Computed values

tetragonal Hf4AgZn (space group P4/mmm, no. 123) / GGA-PBEsol / second-order elastic constant C33: 151.3 GPa / second-order elastic constant C44: 87.00 GPa / ħω_p (directional average): 3.293 eV / in-plane Drude plasma frequency: 3.555 eV / free-carrier plasma energy in the c direction: 2.694 eV / direction-averaged ρλ: 17.26 10⁻¹⁶ Ω m²
tetragonal Zr2TiAuN (space group P4/mmm, no. 123) / GGA-PBEsol / magnetic moment per atom: 0.13 Bohr magnetons per atom
trigonal Ag2ThBr6 (space group P-31m, no. 162) / rVV10 (remark: without LO-TO splitting) / maximum zone-center phonon frequency (no LO-TO splitting): 174 1/cm
monoclinic CuCdGaS3 (space group Cm, no. 8) / GGA-PBEsol / ΔEf: -0.59 eV per atom
tetragonal ordered MgSe0.25Te0.75 (space group I-42m, no. 121), (001) plane strained biaxially by +1.6% / DD-RSH-CAM+SOC / calculated minimum direct energy gap: 3.352 eV
orthorhombic TiMo2RuN2 (space group Imm2, no. 44) / HSE / calculated energy band gap: 0.00 eV
hexagonal Ca3Sr3As4P2 (space group P-62m, no. 189), constrained to the Ba3Sr3As4P2 lattice / HSE / calculated energy band gap: 0.29 eV
orthorhombic Cu2ZnSiS2Se2 (space group Fmm2, no. 42), (001) plane strained biaxially by -3% / MACE-MPA-0 (machine-learned potential) / E_strain: 9.054 meV/atom / mean in-plane stress σ∥ (positive = tensile): -2.467 GPa
delafossite silver indium oxide (space group R-3m, no. 166) / optB86b-vdW / calculated energy band gap: 0.29 eV [observed: band gap 2.0 eV]
SrGeP2O8 (space group C2/m), +1% uniaxial strain along [010], other dimensions held / r²SCAN / static dielectric constant ε0: 11.4
rhombohedral TaNbCo3Cu (space group R3m, no. 160), (0001) plane strained biaxially by -1.5% / r²SCAN / V/N: 12.4 Å3/atom
SrCaCdS3 (space group C2/c), on the lattice of SrCaMgS3 / M08-HX / calculated energy band gap: 5.78 eV